crystal & symmetry & case & theory & remark & shortest interatomic distance d(Rh–Rh) at the highest stress for pairs that were neighbours before straining [Å] & longest Rh–Rh bond length at peak stress (bonds as defined in the unstrained crystal) [Å] \\
\hline
cubic metallic rhodium & Fm$\bar{3}$m & (110)[001] shear loading, all other σ$_{ij}$ = 0 & r²SCAN & run without spin, though a magnetic state lies lower at the highest stress; past the first instability in r2SCAN & 2.51 & 3.05 \\